MnN2F4 [C2/m] was studied in r2SCAN+U+rVV10, where its electron effective mass equals 16.00 m0.
Within r²SCAN, ZnBeS2 [Cm] is found to have an electron effective mass of 0.56 m0.